DFT results

Within PET-OMat-S (machine-learned potential), monoclinic Au6In2Sn (No. 12) (remark: without LO-TO splitting) is found to have a highest-frequency Γ mode without LO–TO splitting of 135 cm⁻¹.